Simulation summary

When a (10-10)-oriented surface of intermetallic Y4Zn3Sn (R-3m, #166) (4.4 Å thick layer) is calculated with r2SCAN meta-GGA, the density of states within about 0.2 eV of the Fermi level is 0.830 states/eV per atom.
When Hf3S4Te2 (P-3m1, #164) is calculated with DFT-LDA, the density of states within about 0.4 eV of the Fermi level is 0.235 states/eV per atom.
When a neutral La vacancy defect (next to 2 Sb and 4 Se) in La2SbSe (P4/mmm, #123) (32-atom cell, μ_i = μ_i(pure element)) is calculated with r2SCAN-L (remark: doubtful: it includes the strain energy of another functional's geometry), the formation energy is 2.56 eV.
We ran HSE06 hybrid DFT on a film, in (100) orientation, of intermetallic Mn2Pt5Zn (film thickness ~8 Å, {110}-oriented with respect to the parent cubic axes) and found that its net magnetic moment is 1.23 μB per atom.